Calculated properties

(101)-oriented alpha-cristobalite SiO2 with a silanol number of 4.9 OH/nm2 (all single silanols), reaction O-H* + SiH3Cl → O-SiH3* + HCl (first ligand exchange), 1.63 nm² surface cell; HSE06-D3(BJ)//r²SCAN+rVV10 with a ωB97M-V cluster correction (remark: not checked against measurements); adsorption energy prior to reaction (negative values indicate binding): -0.42 eV; reaction energy from separated reactants to separated products: -0.13 eV; reaction energy from isolated reactants to adsorbed products (before desorption): -0.40 eV; E_des of the gas-phase product: 0.27 eV